Task: estimate the transition-state theory on optB88-vdW//r²SCAN+rVV10 result for the reaction OH* + BuSH → SBu* + H2O (BuSH = butanethiol) on model Ru native oxide: disordered RuO2 overlayer on Ru(0001), 3.8 OH per nm² (at a gas pressure of 10 Pa, in a 1.57 nm² simulation cell) (remark: r2SCAN+rVV10 missed its lab check on sticking probabilities; its electronic state is in doubt; one patch of a glass that a learned potential made).
Answer: Arrhenius activation energy referenced to the adsorbed state at 250 °C 0.88 eV, common logarithm of the forward reaction rate coefficient (per second, from the adsorbed state) at 250 °C 4.4, log10 k_r (reverse reaction, k_r in s⁻¹) at 250 °C 2.2 and decadic logarithm of the reaction probability per incident molecule at 250 °C -0.1

Q: What does transition-state theory on rev-vdW-DF2//r²SCAN+rVV10 give for MoCl5 adsorbed on a full inhibitor layer of ethanol (bound by EtOH + OH* → C2H5O* + H2O; 3.4 per nm²) on amorphous MoO3 with 4.1 OH/nm² (model of the native oxide on Mo) (in-plane cell area 1.46 nm²) (remark: not checked against measurements; one patch of a glass that a learned potential made; with estimated vibrations)?
A: The Arrhenius activation energy of molecular desorption at 400 °C is 1.16 eV, the 250 °C rate constant for desorption as the intact molecule, as log10(k/s⁻¹) is 6.1, the 400 °C rate constant for desorption as the intact molecule, as log10(k/s⁻¹) is 8.7 and the 550 °C rate constant for desorption as the intact molecule, as log10(k/s⁻¹) is 10.2.

Task: estimate the r²SCAN with half a core hole result for an O atom (neighbours In at 2.14 Å (which has 6 O), In at 2.20 Å (5 O), In at 2.23 Å (5 O), In at 2.31 Å (5 O)) in amorphous indium-gallium oxide (3:1 In:Ga) (pristine, quenched model 3, 1 eV broadening, energies calibrated against the measured ZnO peak) (remark: not checked against measurements; a learned potential made the glass).
Answer: σ_peak (O K-edge absorption, 1st of 3 peaks) 1.26 Mb, σ_abs at O K-edge peak 2 of 3 0.97 Mb and O K-edge XANES peak cross-section (peak 3 of 3) 0.69 Mb

Q: What does r²SCAN-D4/SMD//B3LYP-D4 with 12 explicit outer waters give for the aqueous half-reaction [Co(C3H4N2)(H2O)5]³⁺ + e⁻ ⇌ [Co(C3H4N2)(H2O)5]²⁺ (ligand, in any protonation state: imidazole) (remark: the method's mean absolute error on like measurements is 0.30 V; a ligand is largely a radical, so the oxidation state is only formal; a species may have a lower form)?
A: The standard reduction potential E° versus the standard hydrogen electrode is 1.95 V.

Q: What does hybrid DFT (HSE06) give for an O vacancy with added H near the interface of Al2O3 on GaN(0001) (0.8 Å into the amorphous Al2O3 from interface 1, the Ga face, (0001), of GaN against Al2O3) (remark: one site in one model; the passivant doesn't stay bonded at the defect; its depth differs with its charge)?
A: The net spin magnetic moment in charge state +3 is 0.00 Bohr magnetons, the H–O bond length, the shortest bond of the H atom, in charge state +3 is 0.968 Å and the intrinsic atomic orbital (IAO) partial charge of H in charge state +3 is 0.41 e.

Task: estimate the DFT (r2SCAN) result for H segregant at the N-terminated Rh(111)/TiN(111) coincidence interface (solute at the most stable interstitial site, one per 1.00 nm², 16:13 coincidence cell, 13.9° rotation, TiN strained by -0.4% and -0.4%) (remark: not checked against measurements; an idealized interface, with no sites tried inside the TiN).
Answer: impurity segregation energy, bulk Rh interstitial site as zero (negative = exothermic segregation) -0.03 eV

Q: What does DFT-PBEsol give for wurtzite-type AlN containing O at 12.5% of anion sites and charge-balancing cation vacancies at 4.17% of cation sites (zero stress, Al46N42O6 supercell, homogeneous polarization switching via the layered hexagonal phase) (remark: the same calculation in r2SCAN+rVV10 missed its lab check; real films switch at far lower fields)?
A: The E_c,int from the path's maximum slope, forward direction is 25.2 MV/cm and the intrinsic coercive field from the maximum slope of the switching path, backward is 25.2 MV/cm.

Task: estimate the r²SCAN+rVV10 result for hexafluoroacetylacetone (enol) adsorbed on bare monoclinic HfO2(-111) (coverage 0.76 per nm², reacted: split into C5HO2F6 (on Hf) and H (on O), 1 O-H bond opened) (remark: not checked against measurements; other products may be lower).
Answer: reactive chemisorption energy, gas-phase reference (negative = exothermic) -2.99 eV

Task: estimate the PBE0-D3(BJ)//ωB97X-D3(BJ) result for the reaction SnH(CF3)(g) + e⁻ → SnH(g) + CF3⁻(g) (remark: not checked against measurements).
Answer: 0 K thermochemical limit for the reaction 0.72 eV

Task: estimate the DFT (r2SCAN) result for a Zn atom (bonded to 4 O; 3.74 Å from the defect) at an O vacancy (charge +2; the missing O was bonded to 2 Ga and 2 Zn; nearest metals Zn at 1.6 Å, Zn at 2.1 Å, Ga at 2.4 Å, Ga at 2.9 Å and Zn at 3.1 Å) in amorphous gallium-zinc oxide (1:2 Ga:Zn) (remark: not checked against measurements; a learned potential made the glass; includes a lasting rearrangement of the glass; without the cell's charged background, about 0.2 eV higher per unit of positive charge; with the core hole its sign may differ).
Answer: initial-state contribution to the Zn 1s binding energy shift from the average over Zn atoms in the defect-free film -0.10 eV and defect-induced initial-state shift in the Zn 1s binding energy of the same atom -0.07 eV

Task: estimate the HSE06 ΔSCF on r²SCAN geometries result for the point defect Ge_{Hf} in hafnon (hafnium silicate) (charge -2, atom: O with 1 Si at 1.60 Å and 1 Hf at 2.12 Å, 2.2 Å from the defect) (remark: such values missed their lab check).
Answer: E_B(O 1s) − E_B(O 1s, perfect crystal) -1.37 eV

Task: estimate the r²SCAN+rVV10 result for AlMe3 adsorbed on bare Ni(100) (adsorbed without dissociation, 1.04/nm²) (remark: at best metastable, as a reacted form is lower in r2SCAN+rVV10).
Answer: deformation energy of the surface 0.32 eV, adsorbate preparation energy 1.37 eV, interaction energy of the strained adsorbate and surface in the distortion/interaction analysis -3.85 eV and nonlocal correlation contribution to the adsorption energy (dispersion) -0.57 eV

Q: What does DFT (r2SCAN) give for the point defect Ge_{Ga} in α-gallium nitride (in the q = +1 charge state)?
A: The Ge–N distance to the 4 nearest N neighbors is 1.89 Å and the k_stretch(Ge–N) for the 4 nearest N atoms is 11.8 eV/Å².

Task: estimate the DFT-PBEsol result for Te-doped rutile TiO2 (4 Te replacing Ti in 8 formula units) (one quasi-random supercell, fully relaxed lattice, P1 symmetry, parent rutile axes a ≤ b) (remark: not checked against measurements; functionals give different forms of the rutile cell).
Answer: a-axis lattice constant 4.822 Å, unit-cell edge length b 4.861 Å, unit-cell edge length c 3.247 Å, V_cell/Z 37.97 Å³ and max. cell-angle deviation from 90° 2.6 °

Q: What does ωB97M-V//r²SCAN+rVV10 give for the reaction [C2H2N3]* + Hf(NMe2)4 → NMe2* + [C2H2N3]Hf(NMe2)3 (Hf(NMe2)4 = tetrakis(dimethylamido)hafnium) at a full inhibitor layer of 1,2,4-triazole (bound by triazole + NH2* → C2H2N3* + NH3; 3.4 per nm²), less one molecule per cell, on a-Si3N4 surface bearing 4.3 NH2 groups and 4.3 NH groups per nm² (in-plane cell area 1.16 nm²) (remark: not checked against measurements; its edge-sharing tetrahedra may be unusually reactive; one patch of a glass that a learned potential made; the slab has a lower form)?
A: The apparent activation energy relative to the separated reactants is 0.36 eV, the surface reaction barrier starting from the adsorbed state is 1.94 eV, the ΔE, separated reactants → adsorbed products is -1.75 eV and the ΔE, separated reactants → separated products is -0.83 eV.

Q: What does hybrid DFT (HSE06) give for interstitial Zn in 2H-WS2 (P63/mmc) (remark: a lower state may be missing; this method missed its lab check on levels)?
A: The ZPL position for hole capture by a center of charge 0 is 0.92 eV, the structural relaxation energy after a defect of charge 0 captures a hole is 0.02 eV, the photoluminescence peak energy for radiative recombination of a valence-band hole with the defect in charge state 0 is 0.89 eV and the FWHM at 300 K of the luminescence from hole capture by a centre of charge 0 is 0.08 eV.